First-principles data

DFT-r2SCAN gives an In atom (bonded to 5 O; 2.41 Å from the defect) at interstitial H (charge -1; as a hydroxyl; nearest metals In at 2.4 Å, In at 2.6 Å, Zn at 2.6 Å, In at 2.6 Å and In at 3.3 Å) in amorphous phase of In-Ga-Zn-O with 2:1:1 cation stoichiometry (remark: not checked against measurements; a learned potential made the glass; it may ionize in a larger cell; metals trap two of the electrons, and in HSE06 such forms are almost never as stable as charge +1; without the cell's charged background, about 0.2 eV higher per unit of positive charge; with the core hole its sign may differ) an initial-state contribution to the In 1s binding energy shift from the average over In atoms in the defect-free film of 0.03 eV and an initial-state In 1s core-level shift (CLS) from the same atom's binding energy in the pristine structure of -0.31 eV. rev-vdW-DF2 gives the reaction cyclo[C(CH2CH3)(SiI2)CHCHCHCH]* → cyclo[C(CH2CH3)(SiI)CHCHCHCH]* + I* on Si-terminated NiSi2(111) (remark: this method missed its lab check) an activation energy from the adsorbed reactant of 0.43 eV. DFT-HSE06 predicts that the complex formed by an interstitial F atom and N at the O position in α-quartz SiO₂ (P3₂21, no. 154) (charge +1, spin 1/2, about C1 symmetry, nucleus: N with 1 F at 1.33 Å and 2 Si at 1.84 to 1.85 Å, part of the defect and with the most spin) (remark: the sign means little, as η is near 1) has a C_Q(¹⁴N) of 6.08 MHz and a η of 0.94. scalar-relativistic r2SCAN gives an isolated pair of neutral Si and S atoms (lowest electronic state found, relative to the separate atoms) (remark: not checked against measurements) an interaction potential at an internuclear distance of 0.9 Å of 90.46 eV, an interaction potential at an internuclear distance of 1 Å of 60.69 eV, an interaction potential at an internuclear distance of 1.1 Å of 39.16 eV, an interaction potential at an internuclear distance of 1.2 Å of 23.33 eV, an interaction potential at an internuclear distance of 1.3 Å of 12.13 eV and an interaction potential at an internuclear distance of 1.4 Å of 4.574 eV. scalar-relativistic r2SCAN gives an isolated neutral Mn–Sr atom pair (lowest electronic state found) an energy of the second-lowest electron configuration found relative to the lowest at r = 1.4 Å of 0.88 eV, an energy of the second-lowest electron configuration found relative to the lowest at r = 1.5 Å of 0.26 eV, an energy of the second-lowest electron configuration found relative to the lowest at r = 1.6 Å of 0.28 eV, an energy of the second-lowest electron configuration found relative to the lowest at r = 1.8 Å of 0.88 eV, an energy of the second-lowest electron configuration found relative to the lowest at r = 2 Å of 0.67 eV and an energy of the second-lowest electron configuration found relative to the lowest at r = 2.2 Å of 0.53 eV. B2GP-PLYP-D3(BJ)//ωB97X-D3(BJ) gives the gas-phase dissociative electron attachment e⁻ + GeMe2(OMe) → GeMe2⁻ + OCH3 (remark: not checked against measurements) a thermochemical onset at 0 K of 2.23 eV. r2SCAN with semicore states gives an O atom (bonded to 2 In and 1 Zn at 1.88 to 2.09 Å) in a-InGaZnO₄ (cooling rate 3 K/ps) (defect-free, quenched sample 8) (remark: such values missed their lab check; a learned potential made the glass) a ¹⁷O quadrupole coupling C_Q (eQV_zz/h) of 5.16 MHz. r2SCAN+rVV10 gives CoCp(CO)2 adsorbed on Si(100)-(2×1), with one H on each dimer atom (coverage 0.85 per nm², intact) a net atoms-in-molecules (Bader) charge on the adsorbate of -0.02 e and an adsorption-induced vacuum level shift of -0.14 eV.